First-principles data

VASP (PBEsol) predicts that AuMg (B2) at Mg richness 0.3 has a share of the leading facets of 98.4 %. Our DFT code (PBE, five facets) predicts that RhGa (B2) with Ga richness of 0.2 has a share of the leading facets of 100 %. PBE surface energies in the Wulff construction gives RhAl (B2) with Al richness of 0.8 a share of the leading facets of 57.2 %. Our DFT code (PBE, five facets) gives TaC (B1) with C richness of 0 a share of the leading facets of 96.7 %, a mean work function of 3.65 eV and a mean surface stress of 4.45 N/m.